Computed values

At the HSE06 ΔSCF on r2SCAN geometries level, the N–F complex (N_{O}–F_{O}) in A-type lanthana (charge 0, on the O site with 6 La at 2.73 Å and the O site with 4 La at 2.37 to 2.45 Å, atom: N with 4 La at 2.33 to 2.41 Å and 3 O at 2.97 to 2.99 Å, part of the defect) (remark: such values missed their lab check) shows a core-level N 1s binding-energy shift (relative to N on O's site at charge -1) of 0.15 eV. According to PW6B95-D3(BJ)//ωB97X-D3(BJ), the gas-phase ligand exchange Si(OCH3)4 + SiH3N(CH3)2 → Si(N(CH3)2)(OCH3)3 + SiH3OCH3 (remark: not checked against measurements) has a transition-state enthalpy at 298 K (relative to the separated reactants, singlet path, step 2 of 2) of 24.7 kJ/mol. At the HSE06-D3(BJ)//r2SCAN+rVV10 with a CCSD(T) cluster correction level, the etch step (*O)SiF3 + FNO(g) → *ONO + SiF4(g) (FNO breaking the last Si-O back bond; once the site has reacted with 2 HF) on OH-terminated SiO2(101) (α-cristobalite, single silanols, 4.9 OH nm⁻²) (lateral cell size: 1.63 nm²) (remark: not checked against measurements) shows an adsorption energy before reaction (negative if bound) of -0.47 eV, a reaction energy (from the separated reactants to the separated products) of -0.01 eV, a reaction energy (from the separated reactants to the adsorbed products, before desorption) of -0.23 eV and a desorption energy of the gaseous product of 0.21 eV. At the r2SCAN with semicore states level, an O atom (bonded to 3 In at 2.16 to 2.18 Å) in amorphous In-Zn oxide (In:Zn = 5:1) (defect-free, quenched sample 5) (remark: such values missed their lab check; a learned potential made the glass) shows a quadrupole coupling C_Q of ¹⁷O of 5.30 MHz.